DFT results

Within GW (G₀W₀@PBEsol), tetragonal B2NP (P-4m2) (+0.5% uniaxial strain along [001]) is found to have a computed E_g^dir of 1.350 eV.